Computed values

When MgRh$_2$Al (Fm$\bar{3}$m, No. 225) is calculated with r2SCAN meta-GGA (remark: doubtful), the DOS near E$_F$ (about ±0.4 eV) is 0.318 states/eV per atom. When Ga replacing In in CaZnIn (Pnma, No. 62) (sublattice concentration 1/8) is calculated with r2SCAN meta-GGA, the DOS near E$_F$ (about ±0.4 eV) is 0.385 states/eV per atom.